DFT results

Within HSE06 on r²SCAN geometries, a Zn atom (bonded to 4 O at 1.92 to 2.11 Å) in amorphous InGaZnO4 (a-InGaZnO4) (undefected host, quenched structure no. 1) (remark: such values missed their lab check; a learned potential made the glass) is found to have a ⁶⁷Zn quadrupole coupling C_Q (eQV_zz/h) of 17.2 MHz. Within LAK on r²SCAN geometries, a Zn atom (bonded to 5 O; 3.67 Å from the defect) at interstitial H (charge +1; as a hydroxyl; nearest metals In at 2.6 Å, Zn at 2.6 Å, In at 2.7 Å, In at 2.9 Å and In at 3.0 Å) in indium zinc oxide (amorphous, 1 In per 1 Zn) (remark: such values missed their lab check; a learned potential made the glass; includes a lasting rearrangement of the glass) is found to have a ⁶⁷Zn quadrupole coupling C_Q (eQV_zz/h) of -26.3 MHz. A Zn atom (bonded to 4 O; 3.89 Å from the defect) at an O vacancy (charge +2; the missing O was bonded to 1 In, 1 Ga and 1 Zn; nearest metals Ga at 2.3 Å, Zn at 2.4 Å, In at 2.5 Å, Ga at 2.7 Å and Zn at 3.2 Å) in amorphous indium gallium zinc oxide with an atomic ratio of In:Ga:Zn = 1:3:6 was studied in HSE06 on r²SCAN geometries (remark: such values missed their lab check; a learned potential made the glass), where its ⁶⁷Zn quadrupole coupling C_Q (eQV_zz/h) equals 13.3 MHz. Within r²SCAN, a Zn atom (bonded to 4 O; 1.68 Å from the defect) at an O vacancy (charge +2; the missing O was bonded to 3 In and 1 Zn; nearest metals Zn at 1.7 Å, In at 2.6 Å, In at 2.7 Å, In at 2.8 Å and Zn at 3.2 Å) in indium zinc oxide (amorphous, 1 In per 3 Zn) (remark: such values missed their lab check; a learned potential made the glass; includes a lasting rearrangement of the glass) is found to have a ⁶⁷Zn quadrupole coupling C_Q (eQV_zz/h) of 25.9 MHz and a ηQ of 0.21.